Calculated properties

## (11-20) Ti4CP2N surface [P-3m1], 4.7 Å film
HSEsol results
remark: doubtful: it includes the strain energy of another functional's geometry
surface energy γ: 2.49 J/m^2